Simulation summary

## YPSe3S (P-1)
r²SCAN with spin–orbit coupling results
magnitude of the valence-band spin splitting: 0.00 meV
k-linear spin-splitting coefficient of the valence band: 0.00 eV Å
spin splitting ΔCB: 0.00 meV
spin-splitting coefficient α for conduction electrons: 0.00 eV Å

## LaGe (Cmcm)
r²SCAN results
La 5d partial density of states at the Fermi level per eV per La atom: 0.85
La 4f partial density of states at the Fermi level per eV per La atom: 0.076
Ge 4s partial density of states at the Fermi level per eV per Ge atom: 0.012
Ge 4p partial density of states at the Fermi level per eV per Ge atom: 0.23

## AgAlCuMg3Y3 (P-6, #174)
r²SCAN results
Al 3p PDOS per atom integrated over occupied states: 2.9
normalized first moment of the occupied Al 3p projected density of states about EF: -1.60 eV

## CDy2N2O2 (P-3m1, #164)
r²SCAN results
density of states effective mass for electrons: 0.75 m0
effective density of states in the conduction band at 300 K: 1.6e+19 per cm³
energy difference between the first and second conduction bands: 1.18 eV
hole effective mass: 2.9 m0
valence-band density-of-states effective mass: 7.7 m0
valence-band effective DOS at 300 K: 5.3e+20 per cm³

## RbZnPS4 (P21/m)
r²SCAN+rVV10 results
average atomic basin volume of rubidium from Bader analysis: 28.4 Å^3
average atomic basin volume of zinc from Bader analysis: 13.5 Å^3
average atomic basin volume of phosphorus from Bader analysis: 10.2 Å^3
average atomic basin volume of sulfur from Bader analysis: 30.9 Å^3

## Pb2Y (Cmcm, #63)
r²SCAN results
minimum Pb–Pb interatomic distance: 3.16 Å
first-neighbor distance r(Y–Pb): 3.23 Å

## Ga2HfRh (Cmcm, #63)
r²SCAN results
Hf 5d partial density of states at the Fermi level per eV per Hf atom: 0.70
Rh 4d partial density of states at the Fermi level per eV per Rh atom: 0.39
Ga 4s partial density of states at the Fermi level per eV per Ga atom: 0.016
Ga 4p partial density of states at the Fermi level per eV per Ga atom: 0.18

## AgAu2Pt (P4/mmm, #123)
r²SCAN results
real part ε1 of the complex permittivity for 633 nm light: -9.0
ε2 at 633 nm: 16